First-principles data

- non-crystalline SiO2 with 4.1 surface OH groups per square nanometer, reaction OH* + aniline → NHPh* + H2O, 1.45 nm² cell, gas at 10 Pa: transition-state theory on optB88-vdW//r²SCAN+rVV10 (remark: r2SCAN+rVV10 missed its lab check on sticking probabilities; one patch of a glass that a learned potential made; the slab has a lower form) Arrhenius activation energy Ea with the adsorbed state as initial state, T = 250 °C 1.80 eV, log10 of the surface reaction rate constant relative to the adsorbed state, k in s⁻¹, T = 250 °C -5.5, log10(k_−1/s⁻¹) for the reverse step at 250 °C 11.0, log10 of the reactive sticking probability at 250 °C -11.3